Computed values

GeCu2O4 (space group C2/c) by HSE06 → distance from Cu to its farthest first-shell neighbor 1.939 Å
NbCuNi6 (space group Cmmm), at 4 GPa by r2SCAN → distance from Cu to its farthest first-shell neighbor 2.536 Å, relative change in volume ΔV/V0 -1.762 %
copper(I) chromite (CuCrO2) (space group Cmcm) by PBEsol → distance from Cu to its farthest first-shell neighbor 1.835 Å
TiIrCu (space group Cmcm), at 7.5 GPa by PBEsol → distance from Cu to its farthest first-shell neighbor 3.082 Å, relative change in volume ΔV/V0 -3.488 %